Calculated properties

Task: estimate the PET-OMat-S (machine-learned potential) result for KHfTe2 (R3m).
Answer: formation enthalpy -0.88 eV atom⁻¹